Simulation summary

Compound & Symmetry & Case & Theory & Remark & Computed electronic band gap [eV] \\
\hline
VPt$_{3}$ intermetallic & - & (001)-oriented film, approximately 9 Å in thickness, {0001}-oriented with respect to the parent hexagonal axes & r²SCAN & doubtful & 0.00 \\
NbWGe$_{2}$Si$_{2}$ & C2/m, no. 12 & (100) face, film thickness 8.1 Å & optB88-vdW & - & 0.00 \\